{"compound": "rhombohedral MgZrN₂", "space_group": "#166", "system": "+2% biaxial strain in the (0001) plane", "method": "DFT-PBEsol", "volume [Å³ per atom]": 11.7}